{"compound": "4H-SiC", "space_group": "P63mc", "system": "C on Si's site next to Si on C's site, 4H polytype, charge +1, spin 1/2, on the hexagonal site of C and the quasi-cubic site of Si, about Cs symmetry, nucleus: Si with 3 C at 1.85 to 1.87 Å and 1 Si at 2.26 Å, 2.26 Å from the atom with the most spin, mean of 2 alike", "method": "HSE06 hybrid DFT", "remark": "the isotropic part lacks core polarization", "isotropic ²⁹Si hyperfine coupling a [MHz]": -7.00, "axial ²⁹Si hyperfine coupling b (A∥ = a + 2b) [MHz]": -17.1}
{"compound": "β-N4Si3", "space_group": "P63/m", "system": "Tc_Si defect, charge -2, spin 1/2, about C1 symmetry, nucleus: Si with 4 N at 1.64 to 1.77 Å, 2.94 Å from the atom with the most spin", "method": "PBEsol on HSE06 geometries", "remark": "the isotropic part lacks core polarization", "isotropic ²⁹Si hyperfine coupling a [MHz]": -17.9, "axial ²⁹Si hyperfine coupling b (A∥ = a + 2b) [MHz]": -1.25}
{"compound": "diamond cubic Si", "space_group": "Fd-3m", "system": "Li_i-Au_Si associate, charge +1, spin 3/2, about C3v symmetry, nucleus: Si with 4 Si at 2.34 to 2.40 Å and 1 Li at 2.45 Å, 4.02 Å from the atom with the most spin, mean of 3 alike", "method": "PBEsol on HSE06 geometries", "remark": "the ground state is unsure; the isotropic part lacks core polarization", "isotropic ²⁹Si hyperfine coupling a [MHz]": -1.97, "axial ²⁹Si hyperfine coupling b (A∥ = a + 2b) [MHz]": -1.49}